Ni2AuIn (space group No. 123) by r²SCAN → a 4.004 Å, unit-cell edge length c 3.583 Å
VW3 (space group No. 225) by r²SCAN → a 6.252 Å
In4N2PAs (space group P1), S substituting for N (site 1 of 2), 1 in 8 by r²SCAN → a 3.940 Å, b 6.821 Å, unit-cell edge length c 6.848 Å, mean distance between the dopant and its 4 nearest neighbours 2.689 Å, relative change in volume per atom 3.591 %
La4PSe3 (space group I4/mmm) by r²SCAN → a 6.093 Å, unit-cell edge length c 12.20 Å, calculated density 6.040 g/cm3, average nearest-neighbor distance 3.005 Å, mean nearest-neighbour (NN) distance of selenium for a coordination number of 6 3.061 Å
alpha-As2Te3 (space group C2/m), Y substituting for Te (site 3 of 3), 1 in 18 by r2SCAN+D3(BJ) → a 14.44 Å, b 3.985 Å, unit-cell edge length c 10.09 Å, mean distance between the dopant and its 3 nearest neighbours 3.062 Å, relative change in volume per atom -0.776 %
Sc4InAl (space group No. 187) by r²SCAN → a 4.963 Å, unit-cell edge length c 6.234 Å, calculated density 4.016 g/cm3, average nearest-neighbor distance 2.923 Å, minimum atomic pair distance r_min 2.866 Å
Ni2AuInSb (space group No. 156) by r²SCAN → a 4.246 Å, unit-cell edge length c 5.440 Å
Ta3TiC3Si (space group No. 8) by GGA-PBEsol → a 9.958 Å, b 3.047 Å, unit-cell edge length c 6.955 Å